First-principles data

* hexagonal manganese boride (MnB₂) (No. 191), point defect Ga_B, 1 of 16 replaced: HISS density of states N(E) averaged over approximately E_F ± 0.4 eV 0.065 states/eV per atom, total magnetization of the cell 0.000 μ_B, largest local spin magnetic moment μ_spin 3.486 μ_B
* tetragonal intermetallic TiTa₄W₅ (No. 123), (110) facet, 6.8 Å thick film: EAM (force field) surface energy γ 2.13 J/m2
* cubic hafnium boride (HfB₁₂) (No. 225), point defect Ga_B, x_Ga = 8.33%: DFT-r2SCAN density of states N(E) averaged over approximately E_F ± 0.4 eV 0.115 states/eV per atom
* orthorhombic strontium calcium indium nitride (SrCaInN) (No. 63), point defect Pb_Ca, 1 of 8 replaced: DFT-PBEsol energy of substitution 1.59 eV
* tetragonal intermetallic ZnAl (No. 129), (100) facet, 7.0 Å thick film: optB88-vdW work function 4.17 eV
* Ag3PtAlGa (Pm): WC density of states N(E) averaged over approximately E_F ± 0.4 eV 0.278 states/eV per atom
* trigonal niobium sulfide (NbS) (No. 156), point defect Cd_Nb, 1 of 18 replaced: DFT-HSE06 energy of substitution 2.55 eV
* monoclinic Ba₂GeAs₂ (No. 14), point defect Sb_As (site 2 of 2), 1 of 16 replaced: r2SCAN+D3(BJ)-ATM (remark: doubtful: it includes the strain energy of another functional's geometry) energy of substitution 0.43 eV
* hexagonal lutetium gold silicide (LuAuSi) (No. 187), point defect Ge_Si, 1 of 8 replaced: DFT-r2SCAN lattice parameter a 4.292 Å, unit cell dimension c 7.182 Å, average distance from the dopant site to its 3 nearest neighbors 2.600 Å, volume change per atom 0.560 %
* triclinic intermetallic Pt₅Cu₃ (No. 1), neutral point defect Pt_Cu (site 1 of 3), supercell of 24 atoms: DFT-r2SCAN density of states N(E) averaged over approximately E_F ± 0.4 eV 0.889 states/eV per atom
* MgSO4 (I-4), (100) surface, 10.4 Å film: r2SCAN+D3(BJ) ionization energy 8.55 eV
* cubic intermetallic TiNiCo₆ (No. 225): OFR2 (remark: doubtful) average volume per atom 10.8 A^3/atom
* monoclinic zinc nitride (ZnN₆) (No. 5), point defect Au_Zn, x_Au = 12.5%: DFT-PBEsol (remark: doubtful: the cell isn't fully relaxed) total magnetization of the cell 1 μ_B, largest local spin magnetic moment μ_spin 0.345 μ_B
* SnNi2Se3 (P-3m1), (0001) surface, 15.2 Å film: DFT-r2SCAN density of states N(E) averaged over approximately E_F ± 0.2 eV 0.565 states/eV per atom
* rhombohedral hafnium selenide (HfSe₂) (No. 166), isolated sheet, 4-layer slab: HSE06+D3 mean NN distance 2.661 Å, z_max − z_min of the atomic positions 22.69 Å, average layer spacing d_avg 6.526 Å
* trigonal intermetallic MnNi₃Ga₂ (No. 164), (10-10) facet, 10.5 Å thick film: DFT-HSE06 magnetic moment 0.85 Bohr magnetons per atom